[HSE06] substitutional defect Mn_S in an unsupported 2H-WS2 sheet one monolayer thick (remark: such sites, shapes and spins missed their lab check): net spin magnetic moment (q = +1) = 4 Bohr magnetons, nearest-neighbor Mn–S distance in charge state +1 = 2.69 angstrom, Bader charge on Mn (q = +1) = 0.84 e, nearest-neighbor Mn–W distance in charge state 0 = 2.69 angstrom, Bader charge on Mn (q = 0) = 0.73 e, nearest-neighbor Mn–W distance in charge state -1 = 2.66 angstrom
[RPBE//rev-vdW-DF2] reaction Ta((CH3)3CN)(NH)* → Ta((CH3)3CNH)N* on N-terminated ε-TaN(10-11): intrinsic activation energy of the surface step, from the adsorbed reactant = 1.59 eV
[r²SCAN ΔSCF] diamond cubic Si (Fd-3m, no. 227), nearest-neighbor F(i)–As(Si) pair, charge 0, atom: F with 1 Si at 1.78 Å, part of the defect (remark: such values missed their lab check, which had only other elements; one k-point can split like atoms by about 0.3 eV): F 1s core-level shift with respect to the fluorine interstitial in the +1 charge state = -3.65 eV, F 1s BE shift due to initial-state effects, relative to the F_i defect at q = +1 = -3.11 eV, core-hole screening contribution to the F 1s binding-energy shift with respect to the fluorine interstitial with charge +1 = -0.54 eV
[DD-PBE0] O-site F dopant in amorphous InGaZnO (In/Ga/Zn = 2/1/3), oxygen position formerly bound to gallium (1.87 Å) and zinc (1.97, 2.02, 2.20 Å), electron chemical potential at the CBM, atomic references ½F2 and ½O2 (remark: a learned potential made the glass; not checked against measurements; one site in one model): formation energy at charge +1 = -0.96 eV